Calculated properties

| Formula | System | Theory | Remark | Result |
|---|---|---|---|---|
| polar orthorhombic (Pca21) Hf0.5Zr0.5O2 with Sr on 3.12% of the cation sites and compensating vacancies on 1.56% of the O sites | (001) film at +1% biaxial strain, one quasi-random Zr16Hf15SrO63 cell, single domain, axis 1 the long one and 3 along the polarization as counted from fluorite | LDA | not checked against measurements | piezoelectric tensor element e33 -1.84 C/m²; piezoelectric tensor element e31 -1.46 C/m²; piezoelectric tensor element e32 -1.64 C/m²; piezoelectric tensor element e15 -0.26 C/m²; piezoelectric tensor element e24 0.60 C/m² |
| polar orthorhombic (Pca21) HfO2 with Ba on 3.12% of the cation sites and compensating vacancies on 1.56% of the O sites | (111) film at +2% biaxial strain, one quasi-random Hf31BaO63 cell, single domain, axis 1 the long one and 3 along the polarization as counted from fluorite | PBEsol | not checked against measurements | piezoelectric tensor element e33 -1.40 C/m²; piezoelectric tensor element e31 -2.48 C/m²; piezoelectric tensor element e32 -1.75 C/m²; piezoelectric tensor element e15 -0.50 C/m²; piezoelectric tensor element e24 0.51 C/m² |
| wurtzite GaN with Li on 4.17% of the cation sites and Zr on 8.33% of the cation sites | stress-free, one quasi-random Ga42Zr4Li2N48 cell, single domain | r²SCAN+rVV10 | not checked against measurements | piezoelectric tensor element e33 1.09 C/m²; piezoelectric tensor element e31 -0.47 C/m²; piezoelectric tensor element e15 -0.31 C/m²; piezoelectric stress constant e31,f of a clamped thin film -0.82 C/m² |
| wurtzite AlN with Be on 16.7% of the cation sites and Ge on 16.7% of the cation sites | stress-free, one quasi-random Al32Be8Ge8N48 cell, single domain | HSE06 | not checked against measurements | piezoelectric tensor element e33 1.19 C/m²; piezoelectric tensor element e31 -0.43 C/m²; piezoelectric tensor element e15 -0.23 C/m²; piezoelectric stress constant e31,f of a clamped thin film -0.74 C/m² |
| wurtzite Al0.75Sc0.25N doped with Zr (6.25% of cation sites), charge-compensated by cation vacancies (2.08% of cation sites) | (0001) film at +2% biaxial strain, one quasi-random Al32Sc12Zr3N48 cell, single domain | r²SCAN+rVV10 | not checked against measurements; functionals disagree widely | piezoelectric tensor element e33 3.28 C/m² |
| wz-Al0.67Sc0.33N with a cation-site Lu concentration of 8.33% | stress-free, one quasi-random Al28Sc16Lu4N48 cell, single domain | r²SCAN+rVV10 | not checked against measurements | piezoelectric tensor element e33 2.66 C/m²; piezoelectric tensor element e31 -0.75 C/m²; piezoelectric tensor element e15 -0.24 C/m²; piezoelectric stress constant e31,f of a clamped thin film -2.65 C/m² |
| wurtzite ZnO with Be on 25% of the cation sites | (0001) film at +2% biaxial strain, one quasi-random Zn36Be12O48 cell, single domain | r²SCAN+rVV10 | not checked against measurements | piezoelectric tensor element e33 1.54 C/m²; piezoelectric tensor element e31 -0.43 C/m²; piezoelectric tensor element e15 -0.33 C/m²; piezoelectric stress constant e31,f of a clamped thin film -1.21 C/m² |
| Mg-substituted wurtzite Al0.75Sc0.25N, 18.8% on cation sites, with 6.25% of N sites vacant to compensate | stress-free, one quasi-random Al27Sc12Mg9N45 cell, single domain | HSE06 | not checked against measurements | piezoelectric tensor element e33 3.29 C/m²; piezoelectric tensor element e31 -0.68 C/m²; piezoelectric tensor element e15 -0.19 C/m²; piezoelectric stress constant e31,f of a clamped thin film -4.43 C/m² |